Simulation summary

When the reaction O-H* + Ir(MeCp)(chd) → O-Ir(chd)* + MeCpH (Ir(MeCp)(chd) = (1,3-cyclohexadiene)(methylcyclopentadienyl)iridium) on model SiOCH: methylated a-SiO₂, 2.8 Si-CH₃ nm⁻², 1.4 OH nm⁻² (1.45 nm² cell, gas at 10 Pa) is calculated with transition-state theory on rev-vdW-DF2//r2SCAN+rVV10 (remark: this method missed its lab check on sticking probabilities; one patch of a glass that a learned potential made; the slab may have a lower form), the Arrhenius activation energy Ea with the adsorbed state as initial state, T = 250 °C is 1.33 eV, the log10 of the rate constant from the adsorbed state in s⁻¹ at 250 °C is -0.1, the decadic logarithm of the reverse reaction rate constant, k in s⁻¹, at 250 °C is 7.4 and the log10 of the fraction of impinging molecules that react at 250 °C is -12.7.
We ran transition-state theory on r2SCAN+rVV10 on the reaction TiI4 → TiI3* + I* at a full inhibitor layer of aniline (bound by aniline → C6H6N* + ½ H2; 4.5 per nm²), less one molecule per cell, on bare TiN(100) (1.78 nm² cell, gas at 10 Pa) (remark: not checked against measurements; from a constrained structure, not a true saddle; the top may be a constrained point on the way into the layer; with estimated vibrations) and found that its Arrhenius activation energy Ea with the adsorbed state as initial state, T = 400 °C is 0.68 eV, its log10 of the attempt frequency for reaction from the adsorbed state in s⁻¹ at 400 °C is 12.2, its log10 of the rate constant from the adsorbed state in s⁻¹ at 400 °C is 7.1, its decadic logarithm of the reverse reaction rate constant, k in s⁻¹, at 400 °C is 3.6 and its log10 of the site-normalised forward rate (s⁻¹) at 400 °C, reverse step neglected is -2.0.
When the reaction [C2H6N]* + Ru(EtCp)2 → EtCp* + [C2H6N]Ru(EtCp) (Ru(EtCp)2 = bis(ethylcyclopentadienyl)ruthenium) at a full inhibitor layer of (dimethylamino)trimethylsilane (bound by SiMe3(NMe2) → SiC3H9* + C2H6N*; 0.8 per nm²) on bare noncrystalline HfO₂ (1.19 nm² cell, gas at 10 Pa) is calculated with transition-state theory on HSE06-D3(BJ)//r2SCAN+rVV10 (remark: not checked against measurements; an unconfirmed saddle; one patch of a glass that a learned potential made; with estimated vibrations), the Arrhenius activation energy Ea with the adsorbed state as initial state, T = 250 °C is 3.93 eV, the log10 of the rate constant from the adsorbed state in s⁻¹ at 250 °C is -24.0 and the log10 of the fraction of impinging molecules that react at 250 °C is -30.4.
We ran transition-state theory on optB88-vdW//r2SCAN+rVV10 on the reaction MoF6 → MoF5* + F* at a full inhibitor layer of butanal (bound by butanal → C4H7O* + ½ H2; 4.0 per nm²), less one molecule per cell, on bare W(110) (1.48 nm² cell, gas at 10 Pa) (remark: not checked against measurements; with estimated vibrations) and found that its Arrhenius activation energy Ea with the adsorbed state as initial state, T = 400 °C is 0.06 eV, its log10 of the rate constant from the adsorbed state in s⁻¹ at 400 °C is 12.8, its decadic logarithm of the reverse reaction rate constant, k in s⁻¹, at 400 °C is 11.9 and its log10 of the site-normalised forward rate (s⁻¹) at 400 °C, reverse step neglected is 4.1.